Calculated properties

We ran r2SCAN with semicore states on an O atom (bonded to 1 In, 1 Ga and 1 Zn at 1.82 to 2.06 Å) (the highest in coupling of 3 such) in amorphous 1:3:6 indium-gallium-zinc oxide (quenched sample no. 7, free of defects) (remark: such values missed their lab check; a learned potential made the glass) and found that its quadrupole coupling C_Q of ¹⁷O is 5.60 MHz.
We ran HSE06 + transition-state theory with r2SCAN prefactors on hydrogen interstitial (H_i) in a-InGaZnO₄ quenched at a rate of 270 K/ps (realization no. 4 of the 168-atom cell) (remark: a learned potential made the glass; the activation energy is too high, to judge by measurements) and found that its log10 of the diffusivity's Arrhenius prefactor in cm²/s (charge +1, 100 to 400 °C) is -1.7.
We ran G0W0@ωB97X-D3(BJ)//ωB97X-D3(BJ) on gaseous HfCl3I (name: trichloroiodohafnium) (remark: not checked against measurements) and found that its binding energy of occupied level 7 (counted from the highest, with levels of like energy grouped) is 14.2 eV, its binding energy of occupied level 8 (counted from the highest, with levels of like energy grouped) is 21.3 eV and its binding energy of occupied level 9 (counted from the highest, with levels of like energy grouped) is 25.0 eV.
When adsorbed CH₃CH(CH)N on Co/Si-terminated CoSi₂(110) is calculated with rev-vdW-DF2, the net Bader charge on the adsorbate is -2.56 e, the work function change on adsorption (one adsorbate per 1.21 nm²) is -0.45 eV and the highest harmonic wavenumber of the adsorbate is 3024 cm-1.
We ran PBE0-D3(BJ)//ωB97X-D3(BJ) on the gas-phase ion-pair formation e⁻ + Fe(CO)3(thf) → Fe(CO)2(thf)⁻ + CO⁺ + e⁻ (thf: tetrahydrofuran) (remark: not checked against measurements; a ground state's spin is unsure) and found that its thermochemical threshold energy at 0 K is 15.30 eV.
When 4H-SiC (P63mc) with Zn on 6.25% of the Si sites (3.0×10²¹ cm⁻³) (periodic array of neutral dopants, site beside 4 C (hexagonal), at the undoped r2SCAN lattice, site symmetry 3m, no spin-orbit coupling) is calculated with LAK on r2SCAN geometries (remark: not checked against measurements; another form is close in energy, and other methods may prefer it; its carriers are neither clearly free nor bound), the magnetic moment per dopant is 0.38 μB, the magnetic moment on Zn is 0.04 μB and the magnetic moment on Zn's neighbors is 0.18 μB.
We ran G0W0@ωB97X-D3(BJ)//ωB97X-D3(BJ) on gaseous GeF2Br2 (name: dibromodifluorogermane) and found that its binding energy of occupied level 1 (counted from the highest, with levels of like energy grouped) is 11.8 eV, its binding energy of occupied level 2 (counted from the highest, with levels of like energy grouped) is 12.2 eV, its binding energy of occupied level 3 (counted from the highest, with levels of like energy grouped) is 12.4 eV, its binding energy of occupied level 4 (counted from the highest, with levels of like energy grouped) is 13.4 eV, its binding energy of occupied level 5 (counted from the highest, with levels of like energy grouped) is 14.9 eV and its binding energy of occupied level 6 (counted from the highest, with levels of like energy grouped) is 15.4 eV.
When the reaction Si-H + HBr → Si-Br + H2 of one molecule with one Si-H bond in Si₄₆N₃₂C₂₆H₂₈ model of a-SiCN:H at 21 at% H (at one 1.49 Å bond picked for a low transition state, with the attacked Si bonded to H at 1.49, N at 1.77, C at 2.01 and C at 2.08 Å, and the leaving H to 1 Si, in the product) is calculated with r2SCAN+rVV10 (remark: the glass is a bond-switching model; the molecule splits at another bond first), the Bader charge of the attacked Si is 2.61 e and the Bader charge of the molecule's Br is -0.70 e.
When the ligand transfer F* + SiCl3(CH3) → Cl* + SiFCl2(CH3), which hands Cl to a top Hf atom (originally bonded to 6 F) on HfF4(100) (1.52 nm² cell) is calculated with HSE06-D3(BJ)//r2SCAN+rVV10 (remark: not checked against measurements), the adsorption energy before reaction (negative if bound) is -0.72 eV, the reaction energy (from the separated reactants to the separated products) is -0.27 eV, the reaction energy (from the separated reactants to the adsorbed products, before desorption) is -0.78 eV and the desorption energy of the gaseous product is 0.51 eV.
We ran LAK on r2SCAN geometries on an O atom (bonded to 1 In and 2 Ga; 2.40 Å from the defect) at interstitial H (charge -1; as a hydroxyl; nearest metals Ga at 2.6 Å, In at 2.6 Å, In at 2.6 Å, Ga at 3.1 Å and In at 3.2 Å) in amorphous indium gallium oxide with an atomic In:Ga ratio of 1:1 (remark: such values missed their lab check; a learned potential made the glass; it may ionize in a larger cell; metals trap two of the electrons, and in HSE06 such forms are almost never as stable as charge +1; includes a lasting rearrangement of the glass) and found that its quadrupole coupling C_Q of ¹⁷O is 4.87 MHz.
We ran DFT (r2SCAN) on a Ga atom (neighbours O at 1.86, 1.88, 1.90, 2.05 and 2.10 Å; nearest metal Zn at 3.08 Å; 4.56 Å from the defect) at an O vacancy with one H 3.7 Å away (charge 0; as H on metal; the missing O was bonded to 3 Ga; the metals nearest to the vacant site are Ga at 1.5 Å, Zn at 2.1 Å, Ga at 2.6 Å, Ga at 3.1 Å and In at 4.0 Å) in amorphous 1:4:1 indium-gallium-zinc oxide (remark: not checked against measurements; a learned potential made the glass; this method's Ga and In couplings were 30 to 70% too small in two measured radicals; the isotropic part lacks core polarization; this form is never the stable one in HSE06) and found that its isotropic ⁶⁹Ga hyperfine coupling is 25.1 MHz, its principal ⁶⁹Ga hyperfine value (smallest in size) is 24.1 MHz, its principal ⁶⁹Ga hyperfine value (middle in size) is 24.6 MHz and its principal ⁶⁹Ga hyperfine value (largest in size) is 26.6 MHz.
We ran hybrid DFT (HSE06) on the Ca-vacancy pair (Ca_{Al}–V_{N}) in AlN (charge +1, spin 1/2, about Cs symmetry, nucleus: N with 4 Al at 1.82 to 1.90 Å, 1.82 Å from the atom with the most spin, mean of 2 alike) and found that its isotropic ¹⁴N hyperfine coupling a is 6.50 MHz, its axial ¹⁴N hyperfine coupling b (A∥ = a + 2b) is 1.67 MHz, its quadrupole coupling eQVzz/h of ¹⁴N is 0.17 MHz, its field-gradient asymmetry η is 0.86, its net spin on the atom (in its Voronoi cell) is 0.033 electrons and its net s spin on the atom (in its PAW sphere) is 0.003 electrons.
We ran DD-RSH-CAM on Li on Sc's site in cubic Sc2O3 (space group Ia-3) (on the 8a site with 6 O neighbours at a mean 2.12 Å) (remark: a further charge may be stable) and found that its highest stable charge is 3 e and its lowest stable charge is -2 e.
We ran binary-encounter-Bethe (BEB) theory on G0W0 levels//ωB97X-D3(BJ) on gaseous GeCl2(OH2) (name: aquadichlorogermanium) (remark: not checked against measurements) and found that its total electron-impact ionization cross section at 10 eV is 0.00208 Å², its total electron-impact ionization cross section at 12 eV is 0.512 Å², its total electron-impact ionization cross section at 15 eV is 2.42 Å², its total electron-impact ionization cross section at 20 eV is 5.52 Å², its total electron-impact ionization cross section at 30 eV is 9.65 Å² and its total electron-impact ionization cross section at 50 eV is 12.7 Å².
When GaP (F-43m) with C on 1.56% of the P sites (3.9×10²⁰ cm⁻³) (periodic array of neutral dopants, at the undoped r2SCAN lattice, no spin-orbit coupling) is calculated with DFT (r2SCAN) (remark: not checked against measurements), the Fermi level below the valence band edge (undoped host with as many holes in jellium) is 0.137 eV.
When the recoil ejection of SiH3 from the surface of initially bare Si(111), with adatoms and rest atoms (2×2), then modified (added H: 15.6 per nm²) (whole SiH₃ group kicked along the outward surface normal, 1 Si–Si bond to the surface, group's Si atom 0.73 Å below the topmost atom, 1.54 nm² cell, 0 K) is calculated with r2SCAN molecular dynamics (remark: not checked against measurements), the outward kinetic energy left to the SiH3 once it has escaped (estimated after a recoil of 3.928 eV) is 0.02 eV and the outward kinetic energy left to the SiH3 once it has escaped (estimated after a recoil of 4.48 eV) is 0.84 eV.
We ran harmonic transition-state theory on RPBE//rev-vdW-DF2 on the reaction AlH(CH3)2* → Al(CH3)2* + H* on Al/Ni-terminated NiAl(110) precovered with 1.2 iPr-amd per nm² (1.64 nm² cell, iPr-amd: N,N'-diisopropylacetamidinate) and found that its log10 of the forward rate constant in s⁻¹ (200 °C) is 12.4, its log10 of the forward rate constant in s⁻¹ (300 °C) is 12.5, its log10 of the forward rate constant in s⁻¹ (400 °C) is 12.6, its log10 of the backward rate constant in s⁻¹ (300 °C, per site at unit coverages) is 11.3 and its log10 of the reaction probability per collision from the gas (300 °C, if the layer doesn't block it) is -0.4.
We ran harmonic transition-state theory on optB88-vdW//rev-vdW-DF2 on decomposition of chemisorbed HI into hydrogen and iodine adatoms on Mo(321) pre-covered with 6.3 iodine atoms per nm² (supercell area of 1.11 nm²) (remark: the same calculation in rev-vdW-DF2 missed its lab check on clean surfaces' barriers) and found that its log10 of the backward rate constant in s⁻¹ (300 °C, per site at unit coverages) is -2.7.
When the reaction SiH4* + Cl* → SiH3* + HCl* on Ni-terminated δ-Ni2Si(100) (axes b < a < c) precovered with 5.7 Cl per nm² (supercell area of 1.05 nm²) is calculated with RPBE//rev-vdW-DF2 (remark: an adsorbed state may be short-lived; the barrier may be too high, as the path starts above the reactants' lowest state), the reverse activation barrier from the separately adsorbed products is 1.34 eV.
We ran r2SCAN on r2SCAN+rVV10 geometries on a surface Zn atom (bonded to 4 O, and to O of the adsorbate; 1.1 Å below the adsorbate-free surface's top heavy atom; one of 2 alike) beside the adsorbed product of the step OH* + EtOH → OEt* + H2O on hydroxylated (0001) slab of wurtzite ZnO (bridging OH: 5.6 nm⁻²) (surface coverage 0.92 nm⁻²) (remark: the slab has an unscreened polarization field; the product may have lower forms) and found that its Bader charge of Zn (ground state) is 1.32 e and its Bader charge of Zn (with the core hole, counting its charge) is 1.88 e.
When the reaction of HF with Ga(NH₂)₂(NH₃)–NHGa(NH₂)₂(NH₃) (model compound for GaN) that cleaves the Ga–N linkage in aqueous solution (extra explicit waters: 3, etchant: 1 M, path: new group binds to the metal first) is calculated with r2SCAN-D4/SMD//B3LYP-D4 (remark: this method missed its lab check; includes the metal's uptake of water; the metal may hold too few waters; forms with a further bridge, which can be much lower, were left out), the Gibbs energy of the reactant complex relative to the separated reactants (25 °C) is -180.8 kJ/mol, the Gibbs energy of the first transition state relative to the separated reactants (Ga-F forms, 25 °C) is -137.3 kJ/mol, the Gibbs energy of the intermediate relative to the separated reactants (with the bond whole and a new group other than water on the metal, 25 °C) is -158.7 kJ/mol, the Gibbs energy of the second transition state relative to the separated reactants (Ga-N breaks, 25 °C) is -119.5 kJ/mol and the Gibbs energy of the product complex relative to the separated reactants (25 °C) is -171.4 kJ/mol.
We ran hybrid DFT (HSE06) on substitutional Ru in Ge (at the measured lattice, charge -1, spin 1/2, about C3v symmetry, nucleus: Ge with 4 Ge at 2.45 Å, 4.08 Å from the atom with the most spin, mean of 3 alike) (remark: sensitive to the k-mesh; rough, as it's sensitive to the k-mesh; the isotropic part lacks core polarization) and found that its principal ⁷³Ge hyperfine value (smallest in size) is -38.6 MHz, its principal ⁷³Ge hyperfine value (middle in size) is -39.4 MHz and its principal ⁷³Ge hyperfine value (largest in size) is -43.3 MHz.
When the reaction Zr(CH2)(CH3)Cp2* → Zr(CH3)Cp2* + CH2* on Al-terminated D023-ZrAl3(110) is calculated with r2SCAN+rVV10//rev-vdW-DF2 (remark: the same calculation in rev-vdW-DF2 missed its lab check; the barrier may be too low, as DFT didn't follow the whole path), the activation barrier from the adsorbed reactant is 1.11 eV.
When a regular Si-Si bond with added H and F near the interface of SiO2 on Si(001) (model 3) (1.6 Å into the Si from interface 1) is calculated with DFT (r2SCAN) (remark: one site in one model; its depth differs with its charge; this method missed its lab check), the Si-H bond length (charge state 0) is 1.490 Å, the harmonic Si-H stretch wavenumber (charge state 0) is 2149 cm-1, the anharmonic Si-H stretch wavenumber (charge state 0) is 2071 cm-1, the harmonic Si-D stretch wavenumber (charge state 0) is 1547 cm-1 and the anharmonic Si-D stretch wavenumber (charge state 0) is 1506 cm-1.